Calculated properties

When MgCd3B8 (P6/mmm) is calculated with PBEsol, the volume is 10.5 Å^3/atom. When Ba4PoI4 (C2/m, #12) is calculated with N12, the density of states within about 0.2 eV of the Fermi energy is 0.487 states/eV per atom. When the (010) facet of Mg2ScSn3 (Cmmm, #65) (21.4 Å thick) is calculated with PET-OMat-S (machine-learned potential), the surface energy is 0.47 J/m^2. When an In-for-Nb substitution (InNb) in a sheet of NbOBr2 (substitution level 1/8) is calculated with PBEsol (remark: doubtful), the computed largest gap near E_F is 0.598 eV. When MoW5Si2 (P-4m2, #115) is calculated with r2SCAN, the speed of sound (shear waves, polycrystal) is 3.188 km s⁻¹ and the elastic Debye temperature θ_D is 430.7 K. We ran PBEsol on La2YNi2B2N3 (I4/mmm, #139) and found that its volume is 13.0 Å^3/atom. When the (010) facet of orthorhombic ZnSnN2 (Pna2_1, #33) (10.1 Å thick) is calculated with HSE06, the computed direct gap E_g,dir is 1.450 eV. We ran PBEsol on a Sr-for-Y substitution (SrY) in YAg2Si2 (I4/mmm, #139) (substitution level 1/5) and found that its density of states within about 0.4 eV of the Fermi energy is 0.242 states/eV per atom. When the (001) facet of Rb3Mn2Br7 (I4/mmm, #139) (13.6 Å thick) is calculated with PBEsol (remark: not the ground state), the CBM depth below vacuum is 3.15 eV. We ran r2SCAN+SOC on a neutral Nb-on-Ge antisite defect (NbGe) in Ti3Nb2Ge3 (P6_3/mcm, #193) (cell size N_atoms = 32) and found that its density of states within about 0.4 eV of the Fermi energy is 0.701 states/eV per atom. We ran r2SCAN on a N-for-O substitution (NO) in BaSrCa2Sb2O (I4mm, #107) (substitution level 1/5) and found that its lattice constant a is 4.846 angstrom, its lattice parameter c is 17.49 angstrom, its mean dopant–neighbour distance over the 5 closest atoms is 2.442 angstrom and its ΔV/V (per-atom volumes) is 0.317 %. When an ultrathin sheet of WSTe is calculated with LDA, the computed largest gap near E_F is 1.202 eV and the computed energy gap between occupied and unoccupied states is 1.202 eV.